Bi2S3 (space group #166), -0.75% biaxial strain parallel to (0001) / optB88-vdW (remark: without LO-TO splitting) / highest-frequency Γ mode without LO–TO splitting 257 cm^-1
WS3 (space group #129) / PBEsol (remark: without LO-TO splitting) / highest-frequency Γ mode without LO–TO splitting 537 cm^-1
AlBNP (space group #187) / PBE+D3(BJ) (remark: without LO-TO splitting) / highest-frequency Γ mode without LO–TO splitting 1023 cm^-1
SnGe3TeSe3 (space group #6) / rVV10 (remark: without LO-TO splitting) / highest-frequency Γ mode without LO–TO splitting 198 cm^-1
SnGe (space group #186) / LDA (remark: without LO-TO splitting) / highest-frequency Γ mode without LO–TO splitting 240 cm^-1
AlB5N5P (space group #8) / PET-OMat-S+D3(BJ) (machine-learned potential) (remark: without LO-TO splitting) / highest-frequency Γ mode without LO–TO splitting 1411 cm^-1
Sr2HfSnO6 (space group #12), P = 12 GPa / PBEsol (remark: without LO-TO splitting) / highest-frequency Γ mode without LO–TO splitting 855 cm^-1
Ga3AlAs4 (space group #115) / LDA (remark: without LO-TO splitting) / highest-frequency Γ mode without LO–TO splitting 385 cm^-1
Zr4BNS2 (space group #164) / PET-OMat-S (machine-learned potential) (remark: without LO-TO splitting) / highest-frequency Γ mode without LO–TO splitting 567 cm^-1
MnNbSn2 (space group #4) / PET-OMat-S (machine-learned potential) (remark: without LO-TO splitting) / highest-frequency Γ mode without LO–TO splitting 219 cm^-1
hcp Pd / PET-OMat-S (machine-learned potential) (remark: without LO-TO splitting) / highest-frequency Γ mode without LO–TO splitting 205 cm^-1
Si2GeSn (space group #156), P = 2 GPa / GFN1-xTB (tight binding) (remark: without LO-TO splitting) / highest-frequency Γ mode without LO–TO splitting 456 cm^-1
Zn2SeTe (space group #160) / optB88-vdW (remark: without LO-TO splitting) / highest-frequency Γ mode without LO–TO splitting 211 cm^-1
MgZn3O4 (space group Pmm2), at 5 GPa / PBEsol (remark: without LO-TO splitting) / highest-frequency Γ mode without LO–TO splitting 581 cm^-1
WMoSe2Te2 (space group #156), +1.5% biaxial strain parallel to (0001) / PBE+D3(BJ) (remark: without LO-TO splitting) / highest-frequency Γ mode without LO–TO splitting 316 cm^-1
Sc3GaGe (space group #221) / PET-OMAD-S (machine-learned potential) (remark: without LO-TO splitting) / highest-frequency Γ mode without LO–TO splitting 394 cm^-1